Computed values

crystal & symmetry & functional & misfit strain for the best simple symmetry-preserving match to GaAs(111) [%] \\
\hline
Mn2AsP & R3m & r2SCAN & 0.7 \\